When a tin-on-hafnium substitution neighboring the oxygen vacancy in monoclinic hafnium dioxide (space group P2₁/c, no. 14) (charge +1, spin 1/2, on the O site with 3 Hf at a mean 2.08 Å, about C1 symmetry, nucleus: O with 2 Hf at 2.04 to 2.12 Å and 1 Sn at 2.07 Å, 2.07 Å from the atom with the most spin) is calculated with r2SCAN on HSE06 geometries (remark: this charge is never the stable one; in a test radical the isotropic part was over 25% off the all-electron value), the a_iso(¹⁷O) is -67.8 MHz and the axial component of the ¹⁷O hyperfine tensor, (A∥ − A_iso)/2 is -13.7 MHz. When an arsenic-on-silicon substitution neighboring a germanium-on-silicon substitution in quartz (silicon dioxide) (space group P3₂21, no. 154) (charge 0, spin 1/2, about C1 symmetry, nucleus: O with 2 Si at 1.60 Å, 4.22 Å from the atom with the most spin) is calculated with DFT-HSE06 (remark: this charge is never the stable one), the a_iso(¹⁷O) is -6.46 MHz, the axial component of the ¹⁷O hyperfine tensor, (A∥ − A_iso)/2 is -2.01 MHz, the ¹⁷O quadrupolar coupling constant CQ is -5.05 MHz, the η_EFG is 0.35, the spin-up minus spin-down electron count in the atom's Voronoi cell is 0.011 electrons and the site-projected net spin of s character (PAW sphere) is 0.001 electrons. When an arsenic-on-oxygen substitution in sapphire (aluminium oxide) (charge 0, spin 1/2, about C2 symmetry, nucleus: O with 4 Al at 1.86 to 2.05 Å, 2.74 Å from the atom with the most spin, mean of 2 alike) is calculated with r2SCAN on HSE06 geometries (remark: in a test radical the isotropic part was over 25% off the all-electron value), the a_iso(¹⁷O) is -13.8 MHz and the axial component of the ¹⁷O hyperfine tensor, (A∥ − A_iso)/2 is -5.03 MHz.